Relaxed structures from a DFT study of amorphous Ru60Al15C25; melt-quenched

They can include metastable forms, forms that only their symmetry keeps from distorting, and reference structures, such as a clean host or a free molecule. Many lattices were held, and may come from another functional. Learned potentials proposed many of the starting structures, and made any amorphous part.

A cell of the glass (21 Al, 35 C and 84 Ru atoms), relaxed in PBEsol with its volume free:
140
Lattice="11.9334 0 0 0 11.9334 0 0 0 11.9334" pbc="T T T"
C 2.494 2.738 0.209
C 1.929 7.977 0.319
Ru 0.75 6.175 0.428
Ru 8.218 8.164 0.363
Ru 4.492 2.697 0.483
Ru 10.661 9.998 0.56
Ru 9.372 1.548 0.69
C 11.362 2.45 0.804
Ru 3.392 9.323 0.781
C 9.454 11.533 0.971
Ru 7.147 2.978 1.089
Ru 6.016 6.911 1.144
Ru 1.018 3.609 1.324
Al 6.178 9.531 1.259
Ru 3.334 6.631 1.422
Al 6.857 0.372 1.463
C 4.41 1.052 1.49
Ru 8.371 5.837 1.505
Al 11.706 0.229 1.665
Al 10.707 4.918 1.907
C 4.586 8.143 1.89
Ru 0.845 8.457 1.9
Ru 2.497 1.383 1.973
Ru 5.117 4.627 2.028
Ru 10.142 7.856 2.014
C 11.846 6.752 2.236
Ru 4.646 11.252 2.193
C 7.111 4.575 2.277
Ru 8.617 10.275 2.339
Al 2.127 10.746 2.472
Ru 10.953 2.339 2.813
C 7.182 2.029 3.037
C 3.368 5.317 2.981
Ru 7.47 8.005 3.036
Ru 5.163 2.083 3.087
Ru 8.799 0.915 3.2
Ru 1.355 5.632 3.248
Ru 11.142 10.065 3.17
Ru 8.669 3.648 3.278
Ru 4.957 6.836 3.518
Al 2.782 8.003 3.537
Al 1.317 3.088 3.735
Ru 0.887 0.519 4.03
Al 9.062 6.321 4.01
Al 6.295 10.436 4.007
Al 6.412 4.611 4.221
Ru 11.363 7.455 4.23
C 8.682 11.105 4.174
Ru 3.562 0.229 4.364
C 6.004 8.36 4.376
Ru 3.85 4.228 4.531
Ru 11.006 4.442 4.476
C 0.128 10.789 4.701
Ru 9.251 9.074 4.785
C 4.302 2.085 4.86
Ru 1.713 9.73 4.893
C 0.437 5.937 5.028
Ru 7.127 2.193 5.061
Ru 9.767 2.257 5.249
Ru 10.385 11.618 5.21
Ru 6.858 6.82 5.452
Ru 4.366 8.634 5.514
C 3.367 10.498 5.617
Ru 2.484 2.287 5.796
Ru 8.732 4.581 5.799
Ru 1.783 7.275 5.793
Ru 7.81 11.329 5.932
Ru 1.37 4.543 6.017
C 10.094 7.71 5.978
Al 4.365 6.175 6.101
C 6.38 0.71 6.21
Ru 0.041 1.635 6.27
Ru 11.667 8.884 6.42
Ru 5.107 11.088 6.37
Ru 6.101 4.273 6.63
Ru 11.015 6.027 6.583
Al 6.793 9.082 6.61
Ru 2.161 11.794 6.681
Ru 4.783 1.835 6.821
C 7.567 5.685 6.986
C 11.148 10.727 6.998
C 0.155 11.804 7.146
Ru 10.695 3.563 7.225
Al 8.138 2.423 7.442
Ru 3.671 4.089 7.358
Ru 2.373 9.312 7.414
Ru 9.391 9.856 7.378
Ru 8.842 7.162 7.542
C 2.913 1.484 7.767
C 1.933 4.934 7.846
Ru 1.381 2.96 8.12
Ru 2.73 6.747 8.123
Ru 6.208 6.625 8.191
Ru 6.586 0.567 8.263
Ru 4.821 9.025 8.345
Al 0.145 7.418 8.422
Ru 7.996 4.61 8.647
Al 4.189 11.519 8.564
Al 9.004 0.033 8.708
Al 11.695 1.19 8.823
C 8.614 8.676 8.762
Ru 0.188 10.454 8.808
Ru 5.654 3.031 8.979
C 4.438 7.259 9.06
C 1.913 8.376 9.146
Ru 7.122 9.91 9.104
C 11.596 3.702 9.152
Ru 10.564 5.455 9.16
C 6.156 4.921 9.304
Ru 2.13 0.523 9.384
Ru 9.764 2.622 9.554
Ru 4.162 5.186 9.618
Ru 1.317 5.124 9.719
Ru 2.826 9.932 10.035
Ru 3.11 2.804 10.128
Al 8.101 6.699 10.113
Ru 9.907 8.748 10.193
C 6.768 11.721 10.187
Ru 5.062 0.996 10.444
C 11.835 6.401 10.492
Ru 5.796 7.69 10.599
C 11.284 10.09 10.559
Ru 10.496 0.104 10.696
Ru 7.586 1.584 10.689
Ru 3.066 7.262 10.722
Ru 0.589 8.413 10.704
Ru 5.255 10.378 10.932
C 6.976 9.23 11.045
C 6.037 2.738 11.104
Ru 11.392 3.993 11.201
C 10.873 1.988 11.272
Al 8.835 4.31 11.299
Ru 6.177 4.885 11.317
Al 1.013 10.956 11.515
Ru 0.97 1.558 11.605
C 4.67 6.275 11.644
Ru 10.149 6.58 11.64
Ru 8.035 10.896 11.565
Ru 3.284 0.001 11.825
Al 2.829 4.754 11.757

A cell of the glass (21 Al, 35 C and 84 Ru atoms), relaxed in PBEsol with its volume free:
140
Lattice="11.9406 0 0 0 11.9406 0 0 0 11.9406" pbc="T T T"
Ru 0.187 0.814 0.073
C 8.881 2.97 0.073
Ru 5.239 3.664 0.055
C 7.231 9.159 0.069
Ru 1.224 10.193 0.136
Al 9.541 11.609 0.188
Ru 7.485 1.615 0.309
C 9.477 7.564 0.287
Al 3.147 8.225 0.824
Ru 5.517 8.998 0.887
Ru 0.641 4.968 1.008
Ru 10.684 9.018 0.964
C 11.562 11.081 0.976
Ru 7.826 4.413 1.12
Ru 7.615 7.225 1.158
Ru 2.749 1.28 1.409
Ru 3.416 10.717 1.368
Ru 10.083 2.144 1.533
C 6.523 2.996 1.475
C 4.365 5.092 1.499
Ru 10.175 6.243 1.595
Ru 8.113 9.888 1.736
C 10.932 4.18 1.79
Al 0.47 7.574 1.844
Al 5.931 11.24 1.785
Al 0.599 2.536 1.898
Ru 5.32 1.626 2.131
Ru 2.931 3.767 2.248
Ru 5.007 6.852 2.412
Ru 1.047 11.696 2.421
Al 8.115 0.522 2.494
C 8.366 5.804 2.475
Ru 2.471 6.341 2.47
Ru 10.355 11.222 2.593
Ru 5.609 4.267 2.76
C 9.773 9.34 2.792
C 3.644 2.032 3.185
Ru 9.591 4.264 3.284
Al 1.935 9.527 3.317
Al 6.816 8.492 3.407
Ru 4.489 9.453 3.393
C 9.625 2.052 3.462
C 1.763 4.768 3.547
Ru 0.022 5.776 3.633
C 3.535 7.699 3.568
Ru 3.594 11.905 3.602
Ru 11.462 8.808 3.923
Ru 11.388 1.242 3.981
Ru 7.185 6.002 4.018
Al 9.544 7.055 4.109
Ru 1.903 1.889 4.16
Ru 6.18 0.282 4.383
C 8.789 2.715 4.471
Ru 8.788 9.583 4.513
Ru 3.443 5.11 4.629
C 5.446 4.569 4.692
Ru 4.622 2.663 4.82
Ru 8.901 0.712 4.892
Ru 1.908 7.425 4.891
C 4.732 10.825 4.903
C 10.526 5.117 4.992
Ru 4.859 7.342 5.077
C 7.67 11.072 5.119
Ru 1.521 11.466 5.106
Ru 7.237 3.681 5.252
Al 0.88 3.886 5.288
C 6.284 1.913 5.433
Al 10.911 11.045 5.355
C 11.938 7.805 5.611
Ru 10.371 3.165 5.697
Ru 3.247 9.602 5.768
Ru 6.218 9.825 5.861
Al 7.462 7.573 6.042
Ru 9.03 5.67 6.264
Ru 4.261 0.205 6.38
Ru 11.741 6.019 6.383
Ru 0.262 1.3 6.467
Ru 10.167 8.43 6.538
Al 2.677 2.24 6.594
C 3.899 6.459 6.557
Ru 0.885 9.28 6.559
Ru 5.259 4.925 6.68
C 7.3 4.841 6.897
Ru 8.685 10.905 6.865
Ru 7.279 1.239 6.98
Ru 2.48 5.005 7.091
Ru 2.669 7.735 7.452
C 10.342 3.058 7.666
Al 2.04 11.669 7.698
C 5.508 0.939 7.764
Ru 8.388 3.43 7.834
C 6.073 9.321 7.805
Ru 9.886 1.148 7.865
Ru 5.301 7.448 7.851
Ru 11.338 10.839 7.922
Ru 0.315 3.589 7.978
C 4.174 3.985 8.011
C 0.762 5.599 8.027
C 9.679 9.643 8.074
Ru 4.132 9.851 8.06
Ru 7.931 8.705 8.306
Al 9.747 7.002 8.543
Ru 7.45 5.874 8.617
Ru 6.476 11.144 8.561
Ru 0.333 7.449 8.656
Ru 2.775 2.998 8.998
Ru 4.109 0.453 9.061
Ru 5.448 2.745 9.059
Ru 0.402 1.272 9.151
Al 10.274 4.516 9.231
Ru 1.629 9.646 9.161
C 10.76 0.221 9.435
Ru 4.739 5.253 9.543
Al 7.721 1.231 9.596
C 6.015 6.863 9.613
Ru 9.188 10.999 9.561
Ru 1.858 5.384 9.694
Ru 3.564 7.643 10.019
Ru 5.933 8.833 10.062
Al 11.219 9.415 10.248
Ru 7.986 3.655 10.32
C 6.136 4.156 10.338
C 5.399 11.311 10.284
C 4.014 2.122 10.407
Ru 10.013 1.667 10.665
Ru 0.523 3.319 10.658
Al 2.201 0.356 10.764
Ru 8.655 8.677 10.824
Ru 3.742 10.303 10.773
Ru 10.77 6.832 10.871
C 2.242 8.905 10.889
C 0.249 5.342 10.995
Al 8.356 6.035 10.988
Ru 1.276 7.272 11.301
Ru 7.094 10.991 11.256
Ru 2.684 3.013 11.643
Ru 4.777 0.752 11.675
Ru 10.325 4.271 11.715
Al 5.626 6.587 11.736
Ru 3.291 5.665 11.903
